Simulation summary

Within r²SCAN+rVV10, polar orthorhombic HfO2 (space group 29) with cation-site Al at 6.25% and compensating O vacancies on 1.56% of the O sublattice (film orientation (001), +2% biaxial strain, Hf30Al2O63 simulation cell, one quasi-random structure) (remark: not checked against measurements) is found to have a unit-cell edge length a of 5.327 Å, a b lattice parameter of 5.098 Å and a cell parameter c of 4.979 Å.
S on As's site in zinc-blende GaAs (F-43m) (charge +1) was studied in DFT-PBEsol, where its diagonal element of the isotropic on-site force-constant matrix of S equals 6.7 eV/Å².
Within PBEsol on rescaled r²SCAN geometries, a free-standing 1.7 nm thick (001) film of TiSi2 (Fddd) (with a the shortest axis and c the longest, 8 atomic layers, with 5.1 F atoms/nm² adsorbed in an ordered layer on the top face, 300 K, current along [1-10]) (remark: not checked against measurements) is found to have a ballistic conductance per unit width of 9.10 G₀/nm, a G_ballistic/A of 0.415 ×10¹⁵ S/m², a Sharvin conductance per unit area relative to the bulk value of 0.665, a bulk-normalized conductivity (CRTA, same τ as bulk) of 0.464 and a ballistic conductance relative to the clean film along the same crystal direction of 0.889.
Within DFT (LDA), wurtzite GaN alloyed with Zn and Si at 12.5% and 12.5% of the cation sites, respectively (single-domain, fully relaxed Ga36Zn6Si6N48 supercell, one special quasi-random structure) (remark: the same calculation in r2SCAN+rVV10 missed its lab check) is found to have a d33 of 2.7 pm/V, a d31 of -1.5 pm/V, a d15 of -3.4 pm/V and a piezoelectric strain coefficient d33,f of a laterally clamped film, along c of 1.96 pm/V.
Within ωB97M-V//ωB97X-D3(BJ), the gas-phase dissociation Sc(vinyl)Cl2⁺ (rearranged) → Sc(vinyl)Cl + Cl⁺ (remark: not checked against measurements) is found to have a dissociation energy at 0 K of 9.12 eV.
atomic Br adsorbed on hydroxylated α-Al2O3(0001), with 15.3 bridging OH per nm² (at an adsorbate coverage of 0.73 per square nanometre) was studied in r²SCAN+rVV10, where its adsorbate charge state from Bader charge analysis (net charge, electron gain negative) equals -0.26 e, its vacuum level shift ΔE_vac due to adsorption equals 0.55 eV and its adsorbate magnetic moment, Hirshfeld spin analysis, magnitude equals 0.65 μ_B.
the breaking of the Si-C bond by H2O attack on Si(OSiH3)2(OH)-CH3 (a molecular model of low-k organosilicate) in aqueous media (microsolvated by 3 additional waters, in pure water, direct adduct-free channel, not the lowest channel located) was studied in PBE0-D3(BJ)/SMD//B3LYP-D4 (remark: this method missed its lab check), where its maximum Gibbs energy rise from the reactants or any minimum to a later transition state at 25 °C equals 202.5 kJ/mol.
Within rev-vdW-DF2, γ-MoC (P-6m2) is found to have a closest C–C separation of 2.822 Å, a minimum C-Mo distance of 2.193 Å and a closest Mo–Mo separation of 2.822 Å.
Within TASK, an O dangling bond (backed by two Al) near the interface of amorphous Al2O3 on monolayer MoS2 (2.0 Å into the amorphous Al2O3 from interface 2) (remark: one site in one model; the same calculation in HSE06 missed its lab check) is found to have a trap energy above the valence band of 1L MoS2, 0/-1 transition of 0.21 eV.
The model's 20 O atoms bonded to two Zr and one Hf in the orthorhombic Hf0.5Zr0.5O2 in a stack of slab of orthorhombic Hf0.5Zr0.5O2 between the (001) faces of two tungsten electrodes, with a further 6.0 O atoms per square nanometre was studied in PBEsol on r²SCAN geometries (remark: atoms' shifts narrowly missed their lab check; one small model of the interface; the stack has a lower, rebuilt form; the shift's zero is unsure by a few tenths of an eV), where its mean initial-state O 1s binding-energy shift (relative to the mean line 3 to 5.5 Å from the metal in the orthorhombic Hf0.5Zr0.5O2) equals -0.27 eV, its lowest initial-state O 1s binding-energy shift (relative to the mean line 3 to 5.5 Å from the metal in the orthorhombic Hf0.5Zr0.5O2) equals -0.37 eV and its highest initial-state O 1s binding-energy shift (relative to the mean line 3 to 5.5 Å from the metal in the orthorhombic Hf0.5Zr0.5O2) equals -0.08 eV.
Within RPBE//rev-vdW-DF2, the reaction Rh(acac)3* + H* → Rh(acac)2* + Hacac* on Rh(211) (Hacac: acetylacetone (enol), acac: acetylacetonate) (remark: this method puts whole depositions too far uphill) is found to have a ΔE of reaction with adsorbates at infinite separation of -1.00 eV.
the gas-phase ion-pair formation e⁻ + Zr(NH2) → Zr⁺ + NH2⁻ + e⁻ was studied in PBE0-D3(BJ)//ωB97X-D3(BJ) (remark: not checked against measurements; a ground state's spin is unsure; an atom's spin-orbit lowering may be too small), where its thermochemical onset at 0 K equals 9.79 eV.
A Ti(Zn) center in wurtzite zinc oxide (defect charge +2, concentration 1e20 cm⁻³, carrier-phonon scattering not included) was studied in HSE06 (partly with r²SCAN force constants) + T-matrix and Boltzmann transport (remark: the same calculation in r2SCAN missed its lab check on dopants that give free carriers; the defect's scattering is probably a little low), where its average phonon-defect relaxation rate 1/τ at 1.5 THz, force-constant change only equals 1.2 ns⁻¹, its average phonon-defect relaxation rate 1/τ at 2 THz, force-constant change only equals 3.9 ns⁻¹, its average phonon-defect relaxation rate 1/τ at 3 THz, force-constant change only equals 39 ns⁻¹ and its average phonon-defect relaxation rate 1/τ at 4 THz, force-constant change only equals 55 ns⁻¹.
A Ga atom (neighbours O at 1.86, 1.88, 1.95, 2.01 and 2.02 Å; nearest metal Zn at 2.79 Å; 2.38 Å from the defect) at an O vacancy (charge +2; the missing O was bonded to 1 In, 2 Ga and 1 Zn; nearest metals In at 2.3 Å, Zn at 2.3 Å, Ga at 2.4 Å, Ga at 2.7 Å and Ga at 2.9 Å) in a-InGaZnO4 was studied in r²SCAN ΔSCF (remark: not checked against measurements; a learned potential made the glass; includes a lasting rearrangement of the glass; without the cell's charged background, about 0.2 eV higher per unit of positive charge), where its ΔE_B(Ga 2p) with respect to the pristine-film Ga average equals -0.11 eV.
Within r²SCAN with half a core hole, an O atom (neighbours In at 2.08 Å (which has 5 O), In at 2.12 Å (6 O), In at 2.14 Å (6 O)) in amorphous In2O3 (defect-free, quenched sample 2, 1 eV broadening, energy scale calibrated to ZnO's measured peak) (remark: not checked against measurements; a learned potential made the glass) is found to have a cross section at the 1st of 4 maxima in the O K-edge NEXAFS spectrum of 1.00 Mb, an O K-edge absorption cross section at the 2nd of 4 peaks of 0.95 Mb, an oxygen K-edge X-ray absorption cross section at peak 3 of 4 of 0.73 Mb and an O K-edge absorption cross section at the 4th of 4 peaks of 0.38 Mb.
Within TASK on r²SCAN geometries, N-doped GaAs (F-43m, 6.9×10²⁰ cm⁻³, 3.12% of As sites substituted) (periodic charge-neutral doping, pristine r2SCAN lattice constants, SOC not included) (remark: not checked against measurements) is found to have a doping-induced energy shift of the bottom level of the split CB edge manifold of -0.666 eV, a spectral weight (split conduction band edge, lowest level) of 52 %, a shift with doping of the next-to-lowest level of the split conduction band minimum (CBM) of 0.240 eV and a spectral weight of the second-lowest level formed by splitting of the conduction band edge E_c of 38 %.
Within ωB97X-D3(BJ), gaseous WO2Cl⁺ (singlet, cation of: chlorodioxotungsten) is found to have a W(center)–O(ligand) distance of 1.665 Å, a distance between W and Cl of 2.191 Å, a chlorine–tungsten–oxygen angle of 107 ° and an O–W–O angle of 105 °.
Within r²SCAN with a full core hole, an O atom (neighbours Ga at 1.88 Å (which has 5 O), Zn at 1.91 Å (4 O), Ga at 2.00 Å (5 O), In at 2.19 Å (6 O)) in amorphous In-Ga-Zn oxide (In:Ga:Zn = 1:3:2) (defect-free, quenched sample 3, 1 eV broadening, energy scale calibrated to ZnO's measured peak) (remark: such values missed their lab check; a learned potential made the glass) is found to have an O K-edge absorption onset at a cross section of 0.25 Mb of 532.99 eV, a normalized first moment of the O K-edge XAS spectrum over 528–548 eV of 538.99 eV, an O K-edge XAS peak position (1st of 2 peaks) of 535.3 eV and an O K-edge XAS peak position (peak 2 of 2) of 541.0 eV.
Mg substituting for Si at the (110) twin boundary in MnP-type NiSi (substituting for Si 1.0 Å from the boundary plane, one solute atom per 0.68 nm²) was studied in DFT-r2SCAN (remark: not checked against measurements), where its ΔE_seg from a substitutional site in bulk NiSi (negative = attractive) equals 0.35 eV.
the reaction CHCCHCHCCH* → CHCCHCHCC* + H* on Ru(10-11) was studied in rev-vdW-DF2 (remark: not checked against measurements), where its ΔE of reaction with adsorbates at infinite separation equals -0.30 eV.
Within LDA on PBEsol geometries, a random distribution of interstitial boron in tantalum (Im-3m) (6.0 defects per 100 lattice sites) is found to have a DOS at E_F of 1.1 states/(eV atom).
Within DFT-PBEsol, wurtzite AlN with Nd on 8.33% of the cation sites (stress-free, one quasi-random Al44Nd4N48 cell, uniform polarization reversal through the layered hexagonal structure) (remark: not checked against measurements) is found to have a transition-state energy for polarization switching, relative to the initial polar state of 214.8 meV per formula unit, an E_reversed − E_initial (dopants fixed in place) of 0.9 meV per formula unit and a P_sp (half the switching charge along c) of 126.1 μC/cm2.
gaseous SiMe2(OiPr) (name: isopropoxodimethylsilicon) was studied in B2GP-PLYP-D3(BJ)//ωB97X-D3(BJ) (remark: not checked against measurements), where its vertical IP equals 7.02 eV, its adiabatic IP equals 5.76 eV, its electron affinity (vertical) equals 0.26 eV, its adiabatic electron affinity (AEA) equals 0.89 eV and its vertical photodetachment energy of the anion equals 1.54 eV.
Within CCSD(T)//ωB97X-D3(BJ), the gas-phase ion-pair formation e⁻ + BMe2(iPr) → BMe2⁺ + iPr⁻ + e⁻ (remark: not checked against measurements) is found to have a thermochemical onset at 0 K of 10.41 eV.
Si vacancy in Ni2Si (Pnma) was studied in DFT-r2SCAN (remark: this method missed its lab check on diffusion in compounds), where its effective defect formation energy in the stoichiometric compound at 300 °C equals 0.97 eV.
Within RPBE, platinum dialuminide (Fm-3m) (C1 (fluorite) structure, fully relaxed tensile deformation in the [100] direction) (remark: not checked against measurements; in r2SCAN an instability sets in before the peak) is found to have a nominal tensile strain at the stress maximum of 52.5 %.
Within r²SCAN+rVV10, the reaction Si-Si + HF → Si-F + H-Si of one molecule with one Si-Si bond in amorphous Si:H at 10 at.% H concentration (cell composition H12Si108) (one typical site, d(Si–Si) = 2.37 Å, attacked Si bound to 4 Si, leaving Si to 4 Si, ∠(attacked–leaving–neighbor) = 90°, 96°, 116°) (remark: a learned potential made the glass; some cells of the glass have a lower form; the highest of 2 saddles) is found to have a zero-point energy (ZPE) contribution to the transition state energy, referenced to the isolated molecule and the empty glass of -0.10 eV.
A Ga atom (bonded to 4 O at 1.81 to 1.86 Å) in In-Ga-Zn oxide (amorphous, 1:4:1 metal atomic ratio) (defect-free, melt-quenched sample 2) was studied in LAK on r²SCAN geometries (remark: such values missed their lab check; a learned potential made the glass), where its ⁷¹Ga NMR quadrupolar coupling parameter C_Q equals -10.2 MHz.
Within scalar-relativistic r²SCAN, an isolated N⁰–Sr⁰ atom pair (lowest of the calculated electronic states) is found to have a highest occupied molecular orbital (HOMO) energy at r = 1 Å of -2.46 eV, a highest occupied molecular orbital (HOMO) energy at r = 1.1 Å of -2.39 eV, a highest occupied molecular orbital (HOMO) energy at r = 1.2 Å of -2.59 eV, a highest occupied molecular orbital (HOMO) energy at r = 1.3 Å of -2.87 eV, a highest occupied molecular orbital (HOMO) energy at r = 1.4 Å of -3.13 eV and a highest occupied molecular orbital (HOMO) energy at r = 1.5 Å of -3.41 eV.
the gas-phase reaction In(nPr)3 → InH(nPr)2 + propene was studied in PBE0-D3(BJ) (remark: not checked against measurements), where its reaction enthalpy change, ΔH_rxn (298 K) equals 100.7 kJ/mol and its ΔS of reaction at T = 298 K and p = 1 bar equals 177 J/(mol K).
Within DFT (LDA), Al/V co-doped tetragonal HfO2 (P42/nmc) with 3.12% Al and 3.12% V on the cation sites (no applied stress, one SQS realization with cell contents Hf30AlVO64) (remark: not checked against measurements; the tetragonal cell is distorted, and is tetragonal only on average) is found to have a shortest axis of the pseudocubic unit cell of 5.000 Å, an intermediate-length cell edge in the pseudocubic setting of 5.003 Å and a length of the longest pseudocubic cell edge of 5.114 Å.
Within r²SCAN+rVV10 on rev-vdW-DF2 geometries, an ordered monolayer of the phosphonic acid C2H7O3P (R-PO(OH)2 → RPO3H* + ½ H2, R = ethyl) on bare Cu(111) substrate (surface density 3.64 molecules per nm², 1 in each cell) (remark: this kind of calculation missed its lab check; such changes were mostly too negative) is found to have an overlayer-induced change in work function ΔW of -1.07 eV.